First-principles data

| crystal | space group | case | method | remark | result |
|---|---|---|---|---|---|
| Ag (elemental silver) | Fm-3m, No. 225 | Mn_Ag at the (111) CTB | r2SCAN | not checked against measurements | segregation energy (on the site nearest the fault plane, negative if bound) 0.000 eV |
| Ru (ruthenium metal) | P6$_3$/mmc, No. 194 | Pd_Ru at the (10-12) CTB | RPBE on r2SCAN geometries | not checked against measurements | segregation energy (on the tighter site in the fault plane, negative if bound) 0.081 eV; segregation energy (on the lowest site near the fault, negative if bound) -0.282 eV |
| GaN (gallium(III) nitride) | P6$_3$mc, No. 186 | Bi_N at the (10-10) IDB* inversion domain boundary, q = 0 | r2SCAN | not checked against measurements | segregation energy (on the site nearest the fault plane, negative if bound) 0.135 eV; segregation energy (on the lowest site near the fault, negative if bound) -0.052 eV |
| Ta | Im-3m | Rh on Ta's site at the coherent twin boundary on (112), after sliding sideways from the ideal structure | r2SCAN | not checked against measurements | segregation energy (on the site nearest the fault plane, negative if bound) 0.162 eV; segregation energy (on the lowest site near the fault, negative if bound) 0.124 eV |